Simulation summary

* PdMn2B (space group Cmcm, No. 63), double counting: fixed, bands: r2scan, kelvin: 600: r²SCAN+DMFT at 600 K with a fixed double counting, paramagnetic E_g (DMFT, paramagnetic) 0.0 eV, maximum single-axis long-lived local moment of the paramagnetic phase from DMFT 1.10 μB, largest equal-time local moment ⟨m_z²⟩^(1/2) from dynamical mean-field theory (DMFT) 2.28 μB
* Cs2CoSe2 (space group Ibam): r²SCAN total magnetic moment per atom 0.00 Bohr magnetons per atom
* CoFe3Pr2Ge4 (space group P-4m2, No. 115): PBEsol+DMFT at 600 K with a fixed double counting, paramagnetic (remark: 4f levels left out; 4f moments left out) E_g (DMFT, paramagnetic) 0.0 eV, DMFT quasiparticle mass enhancement m*/m_b 2.18, Sommerfeld coefficient γ per formula unit from DMFT 56.2 mJ/(mol K²), DMFT local moment μ_loc (instantaneous) 2.169 μB, local magnetic moment at long times in dynamical mean-field theory 1.39 μB
* Al2MgTe4 (space group I-4, No. 82): AFQMC on cohesion (against r²SCAN+rVV10) auxiliary-field quantum Monte Carlo correction to the cohesive energy -0.10 eV atom⁻¹